First-principles data

[HSE06 hybrid DFT] diamond cubic Si (Fd-3m, no. 227), Au–vacancy pair (Au_Si–V_Si): binding energy (Fermi level at the valence band maximum, isolated defects minus complex) = 2.75 eV, binding energy (Fermi level in the middle of the gap, isolated defects minus complex) = 3.75 eV, binding energy (neutral pair from neutral constituents, isolated defects minus complex) = 3.18 eV
[r2SCAN+rVV10] zinc bromide (ZnBr2) (I41/acd, no. 142), neutral vacancy on the Br sublattice, Wyckoff position 16d at (0, 0.25, 0.0), in the Br-rich limit: E_f = 3.3 eV